DFT-r2SCAN predicts that Al2 In1 (P-3m1, no. 164) (-3% biaxial strain in the (0001) plane) has a lattice strain perpendicular to the (0001) planes of 3.355 %.
DFT-HSE06 predicts that Al3 B3 N3 P2 Sb1 (P31m, no. 157) (-0.75% biaxial strain in the (0001) plane) has a lattice strain perpendicular to the (0001) planes of 0.203 %.
DFT-PBEsol predicts that NpAlGa (P6/mmm) (+3.6% biaxial strain in the (0001) plane) has a lattice strain perpendicular to the (0001) planes of -2.255 %.
DFT-HSE06 predicts that Ba2 Pb1 Te3 (P-3m1, no. 164) (-1% biaxial strain in the (0001) plane) has a lattice strain perpendicular to the (0001) planes of 1.009 %.
HSE06+D3 predicts that C4 F6 (R-3m, no. 166) (+1% biaxial strain in the (0001) plane) has a lattice strain perpendicular to the (0001) planes of -0.005 %.
r2SCAN+D3(BJ) predicts that Bi6 Ge1 Te10 (R-3m, no. 166) (-3.6% biaxial strain in the (0001) plane) has a lattice strain perpendicular to the (0001) planes of 3.796 %.
DFT-r2SCAN gives NbS (P-6m2) (+0.75% biaxial strain in the (0001) plane) a lattice strain perpendicular to the (0001) planes of -0.478 %.
r2SCAN+D3(BJ) predicts that NbSnS2Se2 (P-3m1) (+0.5% biaxial strain in the (0001) plane) has a lattice strain perpendicular to the (0001) planes of -0.347 %.